Calculated properties

We ran revTPSS on Mg2AlGa3Te8 [C2] (remark: doubtful: it includes the strain energy of another functional's geometry) and found that its mixing enthalpy with respect to I-4 MgGa2Te4 and I-4 MgAl2Te4 is 1.156 meV per atom.
When a neutral vanadium vacancy in BaV2F6 [P-31m] (calculated in a cell of 27 atoms) is calculated with r2SCAN (remark: not the ground state), the mean outward NN displacement Δr around the defect is 0.408 angstrom and the maximum host-atom displacement is 0.474 angstrom.